Computed values

Formula & Space group & Functional & Result \\
\hline
LuPtAs & P63/mmc & r²SCAN & Lu 5d partial density of states at the Fermi level per eV per Lu atom 0.27; Lu 4f partial density of states at the Fermi level per eV per Lu atom 0.001; Pt 5d partial density of states at the Fermi level per eV per Pt atom 0.099; As 4s partial density of states at the Fermi level per eV per As atom 0.011; As 4p partial density of states at the Fermi level per eV per As atom 0.11 \\
YScMgIn & F-43m & r²SCAN & Y 4d partial density of states at the Fermi level per eV per Y atom 0.98; Sc 3d partial density of states at the Fermi level per eV per Sc atom 1.24; In 5s partial density of states at the Fermi level per eV per In atom 0.004; In 5p partial density of states at the Fermi level per eV per In atom 0.077 \\